## the reaction SiH2I2* → SiH2I* + I* on Si-terminated tetragonal MoSi2(112) precovered with 16.9 Si per nm², 1.24 nm² cell
rev-vdW-DF2 results
remark: the layer has a lower arrangement that the search missed; the surface itself rearranges; counts from the reactant's rearranged layer
Si-I distance in the transition state (breaking bond): 2.56 Å
magnitude of the transition state's imaginary frequency (rigid slab): 70 cm-1
net Bader charge on the adsorbate in the transition state: -0.15 e
zero-point correction to the forward barrier: -0.02 eV